At the MS-PBEl level, Ca₄ZnCu₅Al₂ (space group Amm2) shows an electronic density of states near the Fermi level (within about 0.4 eV) of 0.460 states/eV per atom.
According to AM05, Sc₃Ti₅N₈ (space group R3̄m) (uniaxial [11̄00] strain of +2%) has an electronic density of states near the Fermi level (within about 0.4 eV) of 0.358 states/eV per atom.
According to r²SCAN+rVV10, W₃ZrS₆Te₂ (space group Imm2) (+2% strain along the [001] axis, no transverse cell relaxation) has an electronic density of states near the Fermi level (within about 0.4 eV) of 0.366 states/eV per atom.
According to r2SCAN meta-GGA, TiCoSi (space group Pnma) (under biaxial strain of -2.4% in the (001) plane) has an electronic density of states near the Fermi level (within about 0.4 eV) of 0.715 states/eV per atom, a strain-induced change in total energy of 16.20 meV atom⁻¹ and a direction-averaged in-plane stress σip (positive for tension) of -8.405 GPa.
According to AM05+SOC, PbSnO3 (space group Fd-3m) (at 6 GPa) has an electronic density of states near the Fermi level (within about 0.4 eV) of 0.576 states/eV per atom.
At the vdW-DF2 level, NbCoGe (space group Pnma) shows an electronic density of states near the Fermi level (within about 0.4 eV) of 0.621 states/eV per atom.
At the r2SCAN meta-GGA level, Sn2Re2Se5Te3 (space group P3m1) (remark: doubtful: the average over energy may be far from the value at the Fermi level itself, and can even change the other way) shows an electronic density of states near the Fermi level (within about 0.4 eV) of 0.513 states/eV per atom.
At the HSE06 hybrid DFT level, Pd₉AuSn₂ (space group P4/mmm) shows an electronic density of states near the Fermi level (within about 0.4 eV) of 0.452 states/eV per atom, a Hill-averaged shear modulus GH of 43.20 GPa, an E_Hill of 119.1 GPa, a c11 of 196.4 GPa, a c12 of 149.8 GPa and a c13 of 142.9 GPa.
According to HSE06 hybrid DFT, WTe₃Se₈ (space group R3̄m) (remark: doubtful: the average over energy may be far from the value at the Fermi level itself, and can even change the other way) has an electronic density of states near the Fermi level (within about 0.4 eV) of 0.236 states/eV per atom.
According to r2SCAN meta-GGA, Fe2GaC (space group P-6m2) (-1% biaxial strain in the (10-10) plane) has an electronic density of states near the Fermi level (within about 0.4 eV) of 0.466 states/eV per atom, a largest local magnetic moment (spin contribution) of 1.587 Bohr magnetons, a strain-induced change in total energy of 2.298 meV atom⁻¹ and a direction-averaged in-plane stress σip (positive for tension) of -3.630 GPa.
According to vdW-DF2, Cu3AsS3Se (space group Ama2) has an electronic density of states near the Fermi level (within about 0.4 eV) of 0.266 states/eV per atom.
At the r2SCAN meta-GGA level, ZrMoSi (space group Pnma) (+2% biaxial strain in the (100) plane) shows an electronic density of states near the Fermi level (within about 0.4 eV) of 0.451 states/eV per atom, a strain-induced change in total energy of 12.52 meV atom⁻¹ and a direction-averaged in-plane stress σip (positive for tension) of 5.939 GPa.
According to r2SCAN meta-GGA, Ir₂HgGa (space group P4₂/mmc) has an electronic density of states near the Fermi level (within about 0.4 eV) of 0.433 states/eV per atom.
According to BLYP, BaFePtP2 (space group F222) has an electronic density of states near the Fermi level (within about 0.4 eV) of 0.626 states/eV per atom and a largest local magnetic moment (spin contribution) of 1.752 Bohr magnetons.
According to DFT-LDA, manganese tetraboride (space group Immm) (120-degree spiral spin configuration) has an electronic density of states near the Fermi level (within about 0.4 eV) of 0.219 states/eV per atom, a largest local magnetic moment (spin contribution) of 0.494 Bohr magnetons and a relative total energy (ferromagnetic start = 0) of -4.394 meV per Mn atom.
According to LAK, Ta2TiWCo8 (space group P-4m2) (at 2 GPa) has an electronic density of states near the Fermi level (within about 0.4 eV) of 0.959 states/eV per atom, a spin polarization around the Fermi energy of -11.43 % and a largest local magnetic moment (spin contribution) of 1.769 Bohr magnetons.